Computed values

When delafossite YCuO<sub>2</sub> (R-3m) is calculated with HSE06 hybrid DFT, the computed band gap is 4.0 eV. In experiments on YCuO2 (phase not stated), the optical gap is 3.5 eV. When ordered Mg<sub>0.75</sub>Zn<sub>0.25</sub>O (Pm-3m) (-3% (001) biaxial strain, out-of-plane dimension fixed) is calculated with PBEsol+D3(BJ), the computed band gap is 2.6 eV. When Al3NP2 (P3m1) (on the lattice of Ga3NP2) is calculated with DFT (PBE), the computed band gap is 0.2 eV. We ran r2SCAN meta-GGA on indium phosphide (P = 2 GPa) and found that its computed band gap is 1.2 eV. In the lab, InP (F-43m) at ambient pressure shows a band gap of 1.41 eV (direct). When zinc silicon nitride (R3m) (-1.5% biaxial strain parallel to (0001)) is calculated with HSE06@PBE, the computed band gap is 2.3 eV. We ran DFT-LDA on As2 Be1 K4 (R-3m) and found that its computed band gap is 0.8 eV. When O1 S1 Ti1 (P2<sub>1</sub>3) (at the lattice parameters of ZrOS) is calculated with HSE06 hybrid DFT, the computed band gap is 2.5 eV. We ran WC on rock-salt BaS (Fm-3m) and found that its computed band gap is 2.0 eV. As measured, BaS (Fm-3m) has a band gap of 3.81 eV (NaCl type, single crystal, 2 K, indirect, X conduction band to Gamma valence band). When ordered Zr<sub>0.5</sub>Ti<sub>0.5</sub>N (P4/nmm) ((2,2) superlattice) is calculated with DFT (PBE), the computed band gap is 0.0 eV. We ran DFT (PBEsol) on Au1 Rb1 Te1 (P6<sub>3</sub>/mmc) and found that its computed band gap is 0.0 eV. When D03 TaW<sub>3</sub> is calculated with DFT (PBEsol), the computed band gap is 0.0 eV. We ran DFT (PBEsol) on Ta2MoN3 (P-6m2) (on the lattice of W2MoN3) and found that its computed band gap is 0.0 eV. We ran DFT (PBEsol) on pyrite-type palladium diantimonide and found that its computed band gap is 0.0 eV. When it is measured, the band gap is 0 eV (a metal, no gap). We ran DFT-LDA on Nb2CP (P63/mmc) and found that its computed band gap is 0.0 eV. When wurtzite ZnS (P63mc) (at 16 GPa) is calculated with HSE06 hybrid DFT, the computed band gap is 4.3 eV. When ZnS (2H, P63mc) at ambient pressure is measured, the band gap is 3.91 eV (2 K, gap at Gamma). We ran DFT-LDA on cubic boron antimonide and found that its computed band gap is 0.8 eV.